bare W(110) surface, reaction [C4H11O3P]* + Mo(cht)(CO)3 → [C4H11O3P]Mo(cht)(CO)2* + CO (Mo(cht)(CO)3 = tricarbonyl(cycloheptatriene)molybdenum) at a full inhibitor layer of butylphosphonic acid (bound by BuPO3H2 → PC4H10O3* + ½ H2; 5.4 per nm²), 1.48 nm² cell by r2SCAN+rVV10 (remark: not checked against measurements; from a constrained structure, not a true saddle) → transition-state energy (relative to the separated reactants) 5.63 eV, activation barrier (from the adsorbed state) 6.30 eV
hydroxyl-covered (1̄11) face of monoclinic-phase HfO₂ with 2.3 singly coordinated and 2.3 bridging OH species per nm², reaction C4H9S* + H* → BuSH at a full inhibitor layer of butanethiol (bound by BuSH + OH* → C4H9S* + H2O; 3.8 per nm²), 1.31 nm² cell by optB88-vdW//r2SCAN+rVV10 (remark: r2SCAN+rVV10 missed its lab check on layers' densities and losses) → reaction energy (to the adsorbed products) 0.52 eV, reaction energy (to the separated products) 1.94 eV, desorption energy of the gaseous product 1.42 eV